Computed values

| compound | symmetry | case | method | remark | E_surf [J/m^2] | observed |
|---|---|---|---|---|---|---|
| Ir8As23N | Pm | (001) surface | r²SCAN | - | 1.1 | - |
| CdSiAsP(011) slab | I212121 | - | r2SCAN+rVV10 | - | 0.9 | - |
| LiSr3RuO6 | R-3c | (01-12) surface | r²SCAN | may be polar | 1.5 | - |
| Ga3Ti5Mg(11-20) slab | P63/mcm | - | r²SCAN | - | 1.9 | - |
| AlCdCuTe3(001) slab | C2221 | - | r2SCAN+rVV10 | - | 0.5 | - |
| Sr3CaSi2O8 | C2/c | (001) surface | r²SCAN | - | 1.1 | - |
| Cu2GeSe2S | Cc | (13-1) surface | r²SCAN | - | 0.4 | - |
| Mo4NbSi3(411) slab | I4/mcm | - | r²SCAN | - | 2.5 | - |
| hcp zirconium(20-23) slab | - | - | r²SCAN | - | 1.8 | Zr (α (hcp), P63/mmc): mean surface energy 1.9 J/m² |
| MgPd5Sb | P4/mmm | (102) surface | r²SCAN | - | 1.4 | - |
| ReW3(211) slab | Fm-3m | - | r²SCAN | - | 3.5 | - |
| Sn2Ca5As6(010) slab | Pbam | - | r²SCAN | - | 0.7 | - |
| Ti2ZrS(110) slab | P42/n | - | r²SCAN | - | 1.6 | - |
| V3GeN | Cmcm | (130) surface | r²SCAN | - | 1.4 | - |
| Ni5Co2(201) slab | C2/c | - | r2SCAN+rVV10 | - | 2.5 | - |
| SnIr2O6 | P-31m | (0001) surface | r2SCAN+rVV10 | - | 1.2 | - |
| MnPt2Si(100) slab | Pnma | - | r²SCAN | - | 1.4 | - |
| Pt4GdCa(211) slab | F-43m | - | r²SCAN | - | 1.5 | - |
| OsSb | P63/mmc | (0001) surface | r²SCAN | - | 1.0 | - |
| PbSb2Te4 | R-3m | (0001) surface | r2SCAN+rVV10 | - | 0.2 | - |
| carbon bisulfide(012) slab | Cmce | - | r2SCAN+rVV10 | - | 0.1 | - |
| hemimorphite (Zn4Si2O7(OH)2·H2O) | - | (110) slab | r²SCAN | - | 0.6 | - |
| Pb3TlY2(113) slab | Amm2 | - | r²SCAN | - | 0.6 | - |
| YRbBr4(331) slab | C2/c | - | r2SCAN+rVV10 | - | 0.1 | - |